DFT results

We ran r2SCAN on an In atom (with a share of the trapped electrons; neighbours O at 2.12, 2.14, 2.20, 2.24 and 2.36 Å; nearest metal Ga at 3.08 Å; 2.83 Å from the defect) at interstitial H (charge -1; as a hydroxyl; nearest metals In at 2.5 Å, Ga at 2.7 Å, In at 2.8 Å, In at 2.8 Å and Ga at 2.9 Å) in non-crystalline In-Ga oxide of metal composition In:Ga = 2:1 (remark: a learned potential made the glass; it may ionize in a larger cell; metals trap two of the electrons, and in HSE06 such forms are almost never as stable as charge +1; includes a lasting rearrangement of the glass) and found that its number of s electrons gained within the atom's sphere on introducing the defect is 0.05.
When Y_Hf-Lu_Hf in monoclinic HfO₂ (P2₁/c, no. 14) (charge -1, spin 1/2, about C1 symmetry, nucleus: O with 1 Hf at 2.10 Å, 1 Lu at 2.24 Å and 1 Y at 2.34 Å, with the most spin) is calculated with PBEsol on HSE06 geometries (remark: this charge is never the stable one), the isotropic hyperfine parameter a for ¹⁷O is -18.9 MHz, the axial component of the ¹⁷O hyperfine tensor, (A∥ − A_iso)/2 is -76.3 MHz, the ¹⁷O quadrupole coupling constant is -8.94 MHz and the N↑ − N↓ in the atom's Voronoi cell is 0.524 electrons.
When a Mo atom (in ClMoO2; bonded to 2 O and Cl, and to O and Mo of the surface) of the adsorbed product of the step MoO2Cl2 → MoO2Cl* + Cl* on O-covered Mo(110) (0.50 ML, threefold sites, 2×1) (adsorbed at a surface density of 0.89 × 10¹⁴ per cm²) is calculated with r²SCAN ΔSCF on r²SCAN+rVV10 geometries (remark: not checked against measurements; the product may have lower forms; less sure for a transition metal in a compound), the Mo 3d5/2 CLS (reference: Mo bonded to 2 O and 2 Cl in MoO₂Cl₂ gas, adsorbate-free surface WF added) is -4.99 eV, the Mo 3d5/2 core-level shift excluding final-state screening (vs. Mo coordinated to 2 O and 2 Cl in MoO₂Cl₂ gas, adsorbate-free substrate work function added) is -0.87 eV and the final-state (screening) part of the Mo 3d5/2 shift (relative to Mo bonded to 2 O and 2 Cl in gaseous MoO2Cl2, after adding the adsorbate-free surface's work function) is -4.12 eV.
When Ga_Zr-C_O in monoclinic ZrO₂ (P2₁/c, no. 14) (charge +2, spin 1/2, on the O site with 3 Zr at a mean 2.09 Å, about C1 symmetry, nucleus: Zr with 7 O at 2.05 to 2.30 Å, 3.47 Å from the atom with the most spin) is calculated with DD-PBE0 on HSE06 geometries, the quadrupole interaction constant eQV_zz/h for zirconium-91 is -44.3 MHz and the N↑ − N↓ in the atom's Voronoi cell is 0.012 electrons.
We ran harmonic transition-state theory on r²SCAN+rVV10//rev-vdW-DF2 on the reaction Ni(CH2CHCH2)(Cp)* → Ni(CH2CHCH)(Cp)* + H* on Al/Ni-terminated NiAl(110) precovered with 22.4 Ni per nm² (0.94 nm² cell) (remark: the same calculation in rev-vdW-DF2 missed its lab check on clean surfaces' barriers; the surface itself rearranges; may include the slab's own magnetism; the layer rearranges into a higher form than its reference, and a lower one may exist; only an estimate, as no saddle converged; may be too fast, as any rise to the separated fragments isn't counted) and found that its log10 of the reactive sticking coefficient at 300 °C is 0.0.
We ran rev-vdW-DF2 on the reaction CH3C(O)CHC(CH2)O* → CH2C(O)CHC(CH2)O* + H* on Rh(100) (remark: not checked against measurements) and found that its ΔrE for separately adsorbed species is -0.44 eV.
When Ga_Al-C_Al in α-Al₂O₃ (charge +3, spin 1, about C1 symmetry, nucleus: Ga with 5 O at 1.84 to 2.11 Å, part of the defect, 3.36 Å from the atom with the most spin) is calculated with DD-PBE0 on HSE06 geometries (remark: the isotropic part lacks core polarization), the ⁶⁹Ga isotropic hyperfine coupling is -2.21 MHz and the anisotropic part (A∥ − a_iso)/2 of the ⁶⁹Ga hyperfine interaction is 0.28 MHz.
When one impact of a neutral 15 eV Ar atom on initially clean buckled-dimer Si(100)-p(2×2) with 13.5 F atoms added per nm² (incident along the normal, aimed at a point 0.1 Å from the highest atom, which is F, on a line that passes 0.10 Å from F 1.0 Å above the top and 1.01 Å from Si 0.2 Å below the top, slab at 0 K) is calculated with r²SCAN molecular dynamics (remark: one trajectory, not a mean), the Ar projectile depth at deepest penetration (from the topmost host atom, positive downward) is -0.81 Å, the projectile–F d_min over the whole run is 1.69 Å and the projectile–Si d_min over the whole run is 2.63 Å.
We ran r2SCAN on an O atom (bonded to 1 Ga and 2 Zn; 3.54 Å from the defect) at an O vacancy holding one H (charge -1; as H on metal; the missing O was bonded to 2 Ga and 2 Zn; nearest metals Zn at 1.8 Å, Zn at 2.2 Å, Ga at 2.7 Å, Ga at 3.1 Å and Ga at 3.4 Å) in amorphous In-Ga-Zn oxide (In:Ga:Zn = 1:3:6) (remark: such values missed their lab check; a learned potential made the glass; it may ionize in a larger cell; metals trap two of the electrons, and in HSE06 such forms are almost never as stable as charge +1; the sign means little, as η is near 1) and found that its C_Q (e²qQ/h) of ¹⁷O is 4.25 MHz and its EFG asymmetry parameter η is 0.90.
When O-doped GaAlAs₂ (P-4m2, 1.56% of As sites substituted, 3.4×10²⁰ cm⁻³) (ordered alloy, periodic array of neutral dopants, at the undoped r2SCAN lattice, site symmetry mm2, no spin-orbit coupling) is calculated with r2SCAN (remark: not checked against measurements; another form is close in energy, and other methods may prefer it), the calculated ⟨EIB⟩ − EV of the lowest majority-spin gap impurity band is 0.80 eV, the calculated bottom of the lowest majority-spin impurity band in the gap, above the valence band edge is 0.50 eV, the calculated top of the lowest majority-spin impurity band in the gap above the valence band edge is 0.90 eV, the filling of the lowest majority-spin dopant-induced band inside the gap is 98 %, the O weight of the lowest majority-spin impurity band in the band gap is 8 % and the share of the lowest majority-spin impurity band in the gap residing on O's neighboring atoms is 41 %.
We ran HSE06 on P_Si-B_C in 3C-SiC (3C polytype, charge +1, spin 1/2, about Cs symmetry, nucleus: C with 4 Si at 1.88 to 1.91 Å, 3.07 Å from the atom with the most spin, mean of 2 alike) (remark: probably depends on the cell's size) and found that its principal ¹³C hyperfine coupling constant of smallest magnitude is 7.46 MHz, its intermediate-magnitude principal value of the ¹³C hyperfine tensor is 7.55 MHz, its largest-magnitude principal value of the ¹³C hyperfine tensor is 35.3 MHz and its core-polarization correction to the ¹³C Fermi-contact hyperfine coupling is -10.3 MHz.
We ran rev-vdW-DF2 on the reaction Ir(CH2CHCHCH2)(Cp)* + O* → Ir(CH2CHCCH2)(Cp)* + OH* on Ir(211) precovered with 7.7 O per nm² (1.82 nm² cell) (remark: this method missed its lab check on clean surfaces' barriers; the clean surface's cell may differ in width) and found that its change in transition-state energy from the clean surface, with both energies relative to the gas is 2.94 eV.
When the Niᵢ defect in monoclinic As₂Se₃ (P2₁/c, no. 14) is calculated with r²SCAN+rVV10, the nearest-neighbor Ni-Se distance (charge state +2) is 2.51 Å, the nearest-neighbor Ni-Se distance (charge state +1) is 2.44 Å, the nearest-neighbor Ni-Se distance (charge state 0) is 2.31 Å and the nearest-neighbor Ni-As distance (charge state -2) is 2.28 Å.
When Al(CH₃CH(CH₂)CH₃)2(EtCp) adsorbed on Al/Ru-terminated RuAl(110) is calculated with detailed balance with unit sticking on rev-vdW-DF2 (remark: this method missed its lab check on binding energies; an adsorbate's ring lies on the surface, and has nearly left its metal; some starts fell apart, so it may be short-lived), the log10 of the desorption rate constant in s⁻¹ at 200 °C is -17.2, the log10 of the desorption rate constant in s⁻¹ at 300 °C is -10.4 and the log10 of the desorption rate constant in s⁻¹ at 400 °C is -5.6.
When the gas-phase abstraction Sc(Me-amd)3 + OH → Sc(CH3NC(CH2)NCH3)(Me-amd)2 + H2O (Me-amd: N,N'-dimethylacetamidinate) is calculated with transition-state theory with Eckart tunneling on ωB97M-V//ωB97X-D3(BJ) (remark: not checked against measurements; overstated, as the saddle lies below the reactants), the common logarithm of the high-pressure limiting rate coefficient in cm³ molecule⁻¹ s⁻¹ at 100 °C is -12.6, the common logarithm of the high-pressure limiting rate coefficient in cm³ molecule⁻¹ s⁻¹ at 200 °C is -12.9, the common logarithm of the high-pressure limiting rate coefficient in cm³ molecule⁻¹ s⁻¹ at 300 °C is -13.0 and the common logarithm of the high-pressure limiting rate coefficient in cm³ molecule⁻¹ s⁻¹ at 400 °C is -13.1.
When the aqueous cleavage of the Si-H bond of Si(OH)-H on an edge of a ten-atom cage cut from silicon and capped with H, as on a (100) face (a cluster model of silicon) by HF2⁻ with NH4⁺ (3 extra explicit H2O, [preassociated etchant] = 1 M, associative alternative to the lowest-energy path found) is calculated with ωB97M-V/SMD//B3LYP-D4 (remark: this method missed its lab check; rough, as a constrained structure stands in for a saddle), the activation free energy at 25 °C (largest rise from the reactants or any earlier minimum) is 99.4 kJ mol⁻¹.